Simulation summary

beta-SiC, Au_i, +1 charge state, 1 × 10²⁰ defects per cm³, excluding phonon scattering by free carriers; r²SCAN + T-matrix and Boltzmann transport (remark: this method missed its lab check on dopants that give free carriers; the defect's scattering is probably a little low); lattice thermal conductivity at 300 K with a boundary scattering length of 20 nm: 26.0 W/mK; lattice thermal conductivity at 300 K with a boundary scattering length of 100 nm: 51.6 W/mK; lattice thermal conductivity at 300 K with a boundary scattering length of 1000 nm: 77.5 W/mK